{"formula": "TaN", "sg": "P-6m2", "case": "F migration by the interstitial mechanism, WC-type", "xc": "r2SCAN meta-GGA", "remark": "In r2SCAN a form with the displaced host atom further from the guest, or the host further rearranged, lies up to 1.2 eV below the lowest compact form", "migration energy barrier along the [0 0 1] direction [eV]": 3.80, "upper bound on the 3D migration barrier [eV]": 4.88}
{"formula": "Te2O3F2", "sg": "P-1", "case": "Te vacancy, site 2i at 0.12 0.4 0.22, in the growth that favours it most", "xc": "r2SCAN+rVV10 with HSE06 band edges", "E_form at the VBM (q = +2) [eV]": 3.79, "E_form at the VBM (q = 0) [eV]": 4.67, "E_form at the VBM (q = -1) [eV]": 6.83, "E_form at the VBM (q = -2) [eV]": 8.99, "E_form at the VBM (q = -3) [eV]": 10.72, "E_form at the VBM (q = -4) [eV]": 12.78}
{"formula": "Na2HfI6", "sg": "#148", "xc": "r2SCAN+rVV10", "Hf–I nearest-neighbor distance [Å]": 2.86, "Na–I nearest-neighbor distance [Å]": 3.15}
{"formula": "(100)-oriented Bi4As3S surface", "sg": "#6", "case": "As termination above S", "xc": "r2SCAN+rVV10", "E_vac − E_F [eV]": 5.14}
{"formula": "1T-HfS2", "sg": "#164", "case": "Al_Hf center", "xc": "DD-RSH-CAM", "remark": "further charges may be stable", "transition level (+/−) above E_v [eV]": 0.39, "transition level (+/−) below E_c [eV]": 1.72}
{"formula": "SbAs3Se6", "sg": "P21/m", "case": "Sn on As's site, site 2e at 0.91 0.25 0.15", "xc": "r2SCAN+rVV10 with HSE06 band edges", "acceptor level (0/−) above E_v [eV]": 0.12, "acceptor level (0/−) below E_c [eV]": 0.82}
{"formula": "Sr7Zr(BO3)6", "sg": "R-3", "case": "O vacancy, site 18f at 0.01 0.74 0.8", "xc": "r2SCAN with HSE06 band edges", "double donor level (2+/+) above E_v [eV]": 3.08, "double donor level (2+/+) below E_c [eV]": 2.78, "donor level (+/0) above E_v [eV]": 3.46, "donor level (+/0) below E_c [eV]": 2.40, "acceptor level (0/−) above E_v [eV]": 5.36, "acceptor level (0/−) below E_c [eV]": 0.50}
{"formula": "tetragonal BaTiO3", "sg": "#99", "case": "N_O center, 2c (0.5, 0, 0.52)", "xc": "HSE06 hybrid DFT", "remark": "By its imaginary polar vibration the perfect crystal would distort at 0 K, and these numbers are for the undistorted form", "triple donor level (3+/2+) above E_v [eV]": 1.33, "triple donor level (3+/2+) below E_c [eV]": 2.02}